Calculations on Pt2Al3 in P-3m1 (at 20 GPa) with PBEsol yield an e-ph resistivity at 300 K (I ∥ ab) of 4.158 μΩ cm, a c-axis resistivity due to electron-phonon scattering at 300 K of 7.131 μΩ cm, a total EPC strength λ of 0.145 and an electronic mean free path ℓ at 300 K of 35.98 nm.